DFT results

* zinc oxide, Ag_Zn, q = -1, defect density 1×10²⁰ cm⁻³, without phonon-carrier scattering: PBEsol (partly with r2SCAN force constants) + T-matrix and Boltzmann transport (remark: the same calculation in r2SCAN missed its lab check on dopants that give free carriers; rough, as an atom is too loosely held to be harmonic) average mass-only phonon-defect scattering rate at 1.5 THz 0.60 ns⁻¹, average mass-only phonon-defect scattering rate at 2 THz 3.2 ns⁻¹, average mass-only phonon-defect scattering rate at 3 THz 16 ns⁻¹, average mass-only phonon-defect scattering rate at 4 THz 12 ns⁻¹
* indium gallium zinc oxide (R3m), Au_Ga, modeled as ordered, uncharged defects at 1E20/cm³: HSE06 (partly with r2SCAN force constants) + T-matrix and Boltzmann transport (remark: the same calculation in r2SCAN missed its lab check; the real, disordered material conducts heat much less well) average mass-only phonon-defect scattering rate at 1.5 THz 2.5 ns⁻¹
* indium nitride, Ta_In, q = +2, defect density 1×10²⁰ cm⁻³, without phonon-carrier scattering: PBEsol (partly with r2SCAN force constants) + T-matrix and Boltzmann transport (remark: the same calculation in r2SCAN missed its lab check on dopants that give free carriers; from a small supercell, whose images affect the defect strongly; the host's gap nearly or wholly closes in this functional) average mass-only phonon-defect scattering rate at 0.5 THz 0.0074 ns⁻¹, average mass-only phonon-defect scattering rate at 1 THz 0.14 ns⁻¹, average mass-only phonon-defect scattering rate at 1.5 THz 0.96 ns⁻¹, average mass-only phonon-defect scattering rate at 2 THz 5.7 ns⁻¹, average mass-only phonon-defect scattering rate at 3 THz 17 ns⁻¹, average mass-only phonon-defect scattering rate at 4 THz 12 ns⁻¹
* wurtzite GaN (P63mc), Co on Ga's site, charge +2, no free-carrier scattering, 1e20 defects/cm³: HSE06 (partly with r2SCAN force constants) + T-matrix and Boltzmann transport (remark: the same calculation in r2SCAN missed its lab check on dopants that give free carriers; the change in the bonds probably reaches beyond the atoms calculated; from a small supercell, whose images affect the defect strongly) average mass-only phonon-defect scattering rate at 1 THz 0.0010 ns⁻¹, average mass-only phonon-defect scattering rate at 1.5 THz 0.0054 ns⁻¹, average mass-only phonon-defect scattering rate at 2 THz 0.018 ns⁻¹, average mass-only phonon-defect scattering rate at 3 THz 0.10 ns⁻¹, average mass-only phonon-defect scattering rate at 4 THz 0.50 ns⁻¹, average mass-only phonon-defect scattering rate at 6 THz 3.7 ns⁻¹
* AlSb (F-43m), Hf on Al's site, charge +1, no free-carrier scattering, 1e20 defects/cm³: PBEsol (partly with r2SCAN force constants) + T-matrix and Boltzmann transport (remark: the same calculation in r2SCAN missed its lab check on dopants that give free carriers) average mass-only phonon-defect scattering rate at 0.5 THz 0.15 ns⁻¹, average mass-only phonon-defect scattering rate at 1 THz 7.1 ns⁻¹, average mass-only phonon-defect scattering rate at 1.5 THz 69 ns⁻¹, average mass-only phonon-defect scattering rate at 2 THz 25 ns⁻¹, average mass-only phonon-defect scattering rate at 3 THz 8.0 ns⁻¹